Formula & Space group & Method & Atomisation energy per atom calculated with diffusion QMC [eV atom⁻¹] \\
\hline
hieratite (K$_{2}$SiF$_{6}$) & - & diffusion Monte Carlo on cohesion (with LDA's fixed nodes) & 4.74 \\
Al$_{7}$Te$_{10}$ & R32 & diffusion Monte Carlo on cohesion (with LDA's fixed nodes) & 3.46 \\
Al$_{5}$C$_{3}$N & P6$_{3}$mc & diffusion Monte Carlo on cohesion (with LDA's fixed nodes) & 5.52 \\
Be$_{4}$CaCN$_{2}$ & Amm2 & diffusion Monte Carlo on cohesion (with LDA's fixed nodes) & 4.94 \\
Mg3PN & R-3c & diffusion Monte Carlo on cohesion (with LDA's fixed nodes) & 3.44 \\
BrF$_{5}$ & Pnma & diffusion Monte Carlo on cohesion (with LDA's fixed nodes) & 1.73 \\
BeBa$_{2}$N$_{2}$ & C2/m & diffusion Monte Carlo on cohesion (with LDA's fixed nodes) & 4.15 \\
NaSrI3 & R-3 & diffusion Monte Carlo on cohesion (with LDA's fixed nodes) & 3.14 \\
Cs$_{4}$CNI$_{3}$ & Cm & diffusion Monte Carlo on cohesion (with LDA's fixed nodes) & 3.53 \\
wurtzite-derived Mg2SbN3 & Cmc21 & diffusion Monte Carlo on cohesion (with LDA's fixed nodes) & 3.98 \\
orthorhombic TeF$_{6}$ & - & diffusion Monte Carlo on cohesion (with LDA's fixed nodes) & 2.97 \\
CsBH$_{4}$ & F$\bar{4}$3m & diffusion Monte Carlo on cohesion (with LDA's fixed nodes) & 3.17 \\